Simulation summary

Crystal; Space group; System; Theory; Result
K6NaMg7H8F13; Pmm2; -; r²SCAN; calculated lowest direct bandgap 4.62 eV
KPdF5; P212121, no. 19; wavelength: 193; HSE06 with independent particles; "optical absorption coefficient at 193 nm (HSE06 bands) 57.16 per μm; independent-particle optical dielectric constant from the HSE06 band structure 2.86; V_d (HSE06 bands) 22.4"
Ge2SiO6; P42/mnm, no. 136; -; HSE; "calculated lowest direct bandgap 4.73 eV; calculated band gap including spin-orbit coupling 4.73 eV"
RbCuHfS3; Cmcm; temperature: 300, mass of: Rb, mass: 204.4; Boltzmann equation in r²SCAN, with Rb's mass set to 204.4; "directionally averaged κ_L at 300 K from the r2SCAN phonon BTE with one element's mass altered 2.63 W m-1 K-1; r2SCAN Boltzmann-transport lattice thermal conductivity κ_l along the best-conducting direction at 300 K after mass substitution on one element 3.75 W m-1 K-1; smallest principal component of the lattice thermal conductivity tensor at 300 K from the Boltzmann transport equation with r²SCAN and a modified mass for one element 0.86 W m-1 K-1; lattice thermal conductivity anisotropy κ_max/κ_min at 300 K with one element's mass changed (BTE, r2SCAN) 4.36; isotopically pure average lattice thermal conductivity at 300 K (r2SCAN, BTE, one element's mass changed) 2.66 W m-1 K-1; r²SCAN BTE mode-averaged phonon linewidth normalized by frequency at 300 K with mass substitution on one element 2.50 %"
ZnBeTe2; P-4m2, no. 115; -; an optimally tuned hybrid (PBE-based, with a spin-orbit correction); calculated direct–fundamental bandgap difference (optimally tuned hybrid functional) 0.25 eV
(110) CaCl2 surface; Fm-3m, no. 225; -; r²SCAN; γ_surf 0.3 J/m²
(11-20) NaSnCl3 surface; R3c, no. 161; -; r²SCAN; γ_surf 0.1 J/m²
Be3TeSe2; Imm2; -; r²SCAN+rVV10; net spin moment 0.0 Bohr magnetons per atom